DFT results

| compound | system | functional | remark | result |
|---|---|---|---|---|
| polar o-phase (Pca21) HfO2 (001) film with 6 layers of metal ions and vacuum on both sides | polar axis c, 1×2 cell, with 2 × (OH⁻ added on the positive face and H⁺ added on the negative face), doped with 1 N for O and 1 F for O per 52 Å² cell, dopants in the outermost cation layer at the polarization's positive face | r²SCAN+rVV10 | not checked against measurements; includes a lasting rearrangement of the host | solution energy (taking up HF and NH3 and giving off H2O) 0.181 eV per N |
| freestanding ZnO thin film with (0001) orientation and 7 cation layers derived from the wurtzite structure (P63mc) | 2×2 cell, with 2 × (OH⁻ added on the positive face and H⁺ added on the negative face), doped with 2 N for O and 1 O vacancy per 36 Å² cell, dopants in the outermost cation layer at the polarization's negative face | r²SCAN+rVV10 | not checked against measurements | solution energy (taking up NH3 and giving off H2O) 1.834 eV per N |
| polar o-phase (Pca21) ZrO2 (010) film with 6 layers of metal ions and vacuum on both sides | polar axis c, 2×1 cell, bare, doped with 2 N for O and 1 O vacancy per 54 Å² cell, dopants in the outermost cation layer | LDA on r²SCAN+rVV10 geometries | not checked against measurements | solution energy (taking up NH3 and giving off H2O) 2.501 eV per N; change on doping in the vacuum-level step (face near the dopants minus far face) -0.97 eV |
| slab model of the tetragonal Hf0.5Zr0.5O2 (101) surface (P42/nmc, free-standing, 6 cation layers) | indexed on a 3.6 × 3.6 × 5.2 Å cell, Hf and Zr in alternate planes, bare, doped with 1 N for O and 1 F for O per 45 Å² cell, dopants in the middle layers | r²SCAN on r²SCAN+rVV10 geometries | not checked against measurements; the doped film is only metastable | solution energy (taking up HF and NH3 and giving off H2O) 1.922 eV per N; magnitude of the change on doping in the vacuum-level step 0.14 eV |